Calculated properties

[PET-MAD-S 1.6 (machine-learned potential)] monoclinic Cd₂SSe₃Sn in Cm, no. 8, +1.2% uniaxial deformation along [001]: atomic volume = 29.2 Å^3/atom
[PET-OMat-S (machine-learned potential)] trigonal CCrGaMo in P3̄m1, no. 164: atomic volume = 12.4 Å^3/atom